{"compound": "TiTa2CN2", "space_group": "P-3m1", "method": "GGA-PBEsol", "near-Fermi-level density of states (DOS, window half-width ≈ 0.2 eV) [states/eV per atom]": 0.418, "Hill shear modulus [GPa]": 194.9, "VRH-averaged elastic modulus E [GPa]": 487.2, "elastic constant C11 [GPa]": 578.7, "elastic constant C12 [GPa]": 174.9, "elastic constant C13 [GPa]": 224.8}
{"compound": "tetragonal AsAuLa", "space_group": "I4_1md, No. 109", "method": "HSE06 hybrid DFT", "near-Fermi-level density of states (DOS, window half-width ≈ 0.2 eV) [states/eV per atom]": 0.407}
{"compound": "monoclinic MoSe3Te3Zr2", "space_group": "Cm, No. 8", "method": "BEEF-vdW", "remark": "not the ground state", "near-Fermi-level density of states (DOS, window half-width ≈ 0.2 eV) [states/eV per atom]": 0.432, "spin polarization near E_F [%]": 48.08, "maximum spin magnetic moment on a single atom [μB]": 1.805}
{"compound": "trigonal As2EuMg2", "space_group": "P-3m1, No. 164", "method": "r2SCAN meta-GGA", "near-Fermi-level density of states (DOS, window half-width ≈ 0.2 eV) [states/eV per atom]": 0.799, "spin polarization near E_F [%]": 99.91, "maximum spin magnetic moment on a single atom [μB]": 6.913}
{"compound": "tetragonal Mg2Nb2Ti", "space_group": "I4/mmm, No. 139", "system": "using the Mg2Hf2Ti cell parameters", "method": "GGA-PBEsol", "near-Fermi-level density of states (DOS, window half-width ≈ 0.2 eV) [states/eV per atom]": 1.343}
{"compound": "tetragonal C3Hf4N", "space_group": "P4/mmm, No. 123", "method": "MS0", "near-Fermi-level density of states (DOS, window half-width ≈ 0.2 eV) [states/eV per atom]": 0.168}
{"compound": "orthorhombic Au2CaGa4Y", "space_group": "Amm2, No. 38", "method": "rMS-RPBEl", "near-Fermi-level density of states (DOS, window half-width ≈ 0.2 eV) [states/eV per atom]": 0.235}
{"compound": "Sr2Ag", "space_group": "Pnnm", "system": "at 4 GPa", "method": "r2SCAN+SOC", "near-Fermi-level density of states (DOS, window half-width ≈ 0.2 eV) [states/eV per atom]": 0.703}
{"compound": "tetragonal AlRh", "space_group": "I4_1/amd, No. 141", "system": "using the AlCu cell parameters", "method": "SG4", "near-Fermi-level density of states (DOS, window half-width ≈ 0.2 eV) [states/eV per atom]": 0.719, "mean magnitude of the group velocity on the Fermi surface [10⁵ m/s]": 4.080, "Drude ħω_p (rms average over x, y and z) [eV]": 5.597, "intraband plasma energy for polarisation parallel to the basal plane [eV]": 5.550, "Drude plasma energy ħω_p along the c axis [eV]": 5.688, "mean ρ_0 × λ over crystal directions [10⁻¹⁶ Ω m²]": 8.305}
{"compound": "cubic Ni4RhTa", "space_group": "F-43m, No. 216", "system": "+1.5% isotropic strain within the (001) plane", "method": "GGA-PBEsol", "near-Fermi-level density of states (DOS, window half-width ≈ 0.2 eV) [states/eV per atom]": 1.150, "strain energy E_s [meV per atom]": 7.231, "average of the two in-plane principal stresses (tension taken as positive) [GPa]": 6.281}
{"compound": "ScTaIr2", "space_group": "Cmmm", "method": "HSE06 hybrid DFT", "near-Fermi-level density of states (DOS, window half-width ≈ 0.2 eV) [states/eV per atom]": 0.518, "mean magnitude of the group velocity on the Fermi surface [10⁵ m/s]": 5.250}
{"compound": "trigonal As2Os3", "space_group": "P-3m1, No. 164", "system": "shear strain of +1.5% between the [0001] and [11-20] directions", "method": "MS-B86bl", "near-Fermi-level density of states (DOS, window half-width ≈ 0.2 eV) [states/eV per atom]": 0.697, "strain energy E_s [meV per atom]": 0.988, "shear stress σ_s [GPa]": 1.379}
{"compound": "tetragonal AuGaNi2", "space_group": "P4/mmm, No. 123", "system": "+2.4% isotropic strain within the (001) plane", "method": "r2SCAN-L", "near-Fermi-level density of states (DOS, window half-width ≈ 0.2 eV) [states/eV per atom]": 0.375, "mean magnitude of the group velocity on the Fermi surface [10⁵ m/s]": 2.760, "strain energy E_s [meV per atom]": 5.774, "average of the two in-plane principal stresses (tension taken as positive) [GPa]": 3.385}
{"compound": "AuZn", "space_group": "P-6m2", "method": "r2SCAN+rVV10", "near-Fermi-level density of states (DOS, window half-width ≈ 0.2 eV) [states/eV per atom]": 0.364}
{"compound": "hcp Fe", "space_group": "P6_3/mmc, No. 194", "method": "HSE06 hybrid DFT", "near-Fermi-level density of states (DOS, window half-width ≈ 0.2 eV) [states/eV per atom]": 0.699, "mean magnitude of the group velocity on the Fermi surface [10⁵ m/s]": 6.542}
{"compound": "cubic CuHfNi4", "space_group": "F-43m, No. 216", "method": "optB86b-vdW", "near-Fermi-level density of states (DOS, window half-width ≈ 0.2 eV) [states/eV per atom]": 0.640}